First-principles data

Y6BiO12 in R-3, S substituting for O (3-fold site), 4.17% S; r²SCAN; density of electronic states g(E) within roughly 0.4 eV on either side of the Fermi level: 0.001 states/eV per atom
CuPd9Pt2 in P4/mmm; GGA-PBEsol; density of electronic states g(E) within roughly 0.4 eV on either side of the Fermi level: 1.496 states/eV per atom; VRH shear modulus G: 62.28 GPa; E_VRH: 170.4 GPa; single-crystal elastic constant C11: 267.7 GPa; single-crystal elastic constant C12: 190.0 GPa; single-crystal elastic constant C13: 189.8 GPa
NiAs-type ScTe, Sc-site Mg (Mg_Sc), x_Mg = 5.56%; GGA-PBEsol; density of electronic states g(E) within roughly 0.4 eV on either side of the Fermi level: 0.745 states/eV per atom
Fe8CrNb3 in Cm; HSE (remark: doubtful: the cell isn't fully relaxed); density of electronic states g(E) within roughly 0.4 eV on either side of the Fermi level: 0.540 states/eV per atom; spin polarisation in the vicinity of the Fermi level: -12.02 %; max. atomic spin moment m_s: 3.743 μ_B
WV3Zr2 in R-3m, neutral Zr-on-vanadium antisite defect (Zr_V), calculated in a cell of 24 atoms; r²SCAN; density of electronic states g(E) within roughly 0.4 eV on either side of the Fermi level: 1.301 states/eV per atom
Hf3SSe3Te2 in P3m1, neutral S monovacancy (V_S), calculated in a cell of 36 atoms; r2SCAN+D3(BJ); density of electronic states g(E) within roughly 0.4 eV on either side of the Fermi level: 0.281 states/eV per atom
In3WTi4 in P4/mmm, neutral W monovacancy (V_W), calculated in a cell of 32 atoms; GGA-PBEsol; density of electronic states g(E) within roughly 0.4 eV on either side of the Fermi level: 0.852 states/eV per atom
VPt3Se6Te2 in P-3m1; rVV10; density of electronic states g(E) within roughly 0.4 eV on either side of the Fermi level: 0.495 states/eV per atom; spin polarisation in the vicinity of the Fermi level: 47.57 %; max. atomic spin moment m_s: 1.648 μ_B
CuSb in P2_1/m; r²SCAN; density of electronic states g(E) within roughly 0.4 eV on either side of the Fermi level: 0.397 states/eV per atom
Al5W in P6_322, W-site Ir (Ir_W), 1 out of 8; HISS; density of electronic states g(E) within roughly 0.4 eV on either side of the Fermi level: 0.171 states/eV per atom
PtAg3 in Pm-3m, Bi substituting for Ag, 1 in 24; WC; density of electronic states g(E) within roughly 0.4 eV on either side of the Fermi level: 0.282 states/eV per atom
fluorite-type CoSi2 in Fm-3m, Co-site Ir (Ir_Co), 1 out of 8; r²SCAN; density of electronic states g(E) within roughly 0.4 eV on either side of the Fermi level: 0.333 states/eV per atom
Au3In4Sn2 in I-4m2, neutral C interstitial, 45-atom cell; r2SCAN+SOC; density of electronic states g(E) within roughly 0.4 eV on either side of the Fermi level: 0.333 states/eV per atom
Al2In6N4As3P in Cm; r²SCAN; density of electronic states g(E) within roughly 0.4 eV on either side of the Fermi level: 0.048 states/eV per atom; mixing enthalpy with respect to Pm In3AlN2As2 and Pm In3AlN2P2: 0.023 meV/atom
Ru35Zr in P-6m2; GGA-PBEsol; density of electronic states g(E) within roughly 0.4 eV on either side of the Fermi level: 0.825 states/eV per atom
Pd3YS4 in Pm-3n; r2SCAN+D3(BJ); density of electronic states g(E) within roughly 0.4 eV on either side of the Fermi level: 0.272 states/eV per atom
Fr2AlSb2 in C2/c, Cd substituting for Al, 1 in 6; HISS (remark: doubtful: the average over energy may be far from the value at the Fermi level itself, and can even change the other way); density of electronic states g(E) within roughly 0.4 eV on either side of the Fermi level: 0.520 states/eV per atom
AgNi4La2P3 in P-4m2, neutral La monovacancy (V_La), calculated in a cell of 30 atoms; GGA-PBEsol; density of electronic states g(E) within roughly 0.4 eV on either side of the Fermi level: 0.599 states/eV per atom
Zn3Sr4Si in Pmm2, Zn-site Al (Al_Zn) (site 1 of 3), 1 out of 12; r²SCAN; density of electronic states g(E) within roughly 0.4 eV on either side of the Fermi level: 0.693 states/eV per atom
Ga2TiHf2 in P4/mbm, Ga-site Si (Si_Ga), 1 out of 12; r²SCAN; density of electronic states g(E) within roughly 0.4 eV on either side of the Fermi level: 0.596 states/eV per atom; spin polarisation in the vicinity of the Fermi level: -5.10 %; M_tot per cell: 12.32 μ_B; max. atomic spin moment m_s: 1.174 μ_B
Al3IrTi2 in P6_3/mmc, Ir-site Ru (Ru_Ir), 1 out of 6; HISS; density of electronic states g(E) within roughly 0.4 eV on either side of the Fermi level: 0.351 states/eV per atom; spin polarisation in the vicinity of the Fermi level: 20.16 %; M_tot per cell: 14.53 μ_B; max. atomic spin moment m_s: 1.144 μ_B
Au3Pt5Ti in Imm2; r2SCAN+SOC; density of electronic states g(E) within roughly 0.4 eV on either side of the Fermi level: 0.554 states/eV per atom
Nb3Te4 in P63/m, Sn substituting for Nb, 1 in 12; r2SCAN+SOC; density of electronic states g(E) within roughly 0.4 eV on either side of the Fermi level: 0.422 states/eV per atom
CoAgSb2 in P-3m1; GGA-PBEsol; density of electronic states g(E) within roughly 0.4 eV on either side of the Fermi level: 0.650 states/eV per atom
Al4Pd2Mn in C2/m; AM05; density of electronic states g(E) within roughly 0.4 eV on either side of the Fermi level: 0.544 states/eV per atom; spin polarisation in the vicinity of the Fermi level: -44.41 %; max. atomic spin moment m_s: 2.744 μ_B
GaAg3Ba4 in Pmm2; GGA-PBEsol; density of electronic states g(E) within roughly 0.4 eV on either side of the Fermi level: 0.804 states/eV per atom
Ag3SeF2 in Immm; BLYP; density of electronic states g(E) within roughly 0.4 eV on either side of the Fermi level: 0.234 states/eV per atom
GaNi4Sc in Cmmm, neutral Sc monovacancy (V_Sc), calculated in a cell of 36 atoms; HSE; density of electronic states g(E) within roughly 0.4 eV on either side of the Fermi level: 0.430 states/eV per atom
CaHf2Ir2 in Fmmm; HSE; density of electronic states g(E) within roughly 0.4 eV on either side of the Fermi level: 0.482 states/eV per atom
AgFr2F6 in Fm-3m; OFR2 (remark: doubtful: a missing or small moment may come from starting with too little spin, or none); density of electronic states g(E) within roughly 0.4 eV on either side of the Fermi level: 0.611 states/eV per atom
Zn2RuLa4 in C2/m, Ru-site Ni (Ni_Ru), 1 out of 4; BEEF-vdW; density of electronic states g(E) within roughly 0.4 eV on either side of the Fermi level: 0.985 states/eV per atom
AgBiSTe in P4/nmm, Pb substituting for Bi, 1 in 8; PBEsol+D3(BJ); density of electronic states g(E) within roughly 0.4 eV on either side of the Fermi level: 0.391 states/eV per atom